DFT results

Formula  Symmetry  Functional  Frequency of the lowest Γ-point optical mode (negative values denote imaginary frequencies) [1/cm]  one-third of the trace of the high-frequency dielectric tensor  Polarization-averaged long-wavelength refractive index  Birefringence n∥ − n⊥ relative to the optic axis
CaIn2TiO6  No. 146  DFT-r2SCAN  128.0  4.549  2.133  -0.079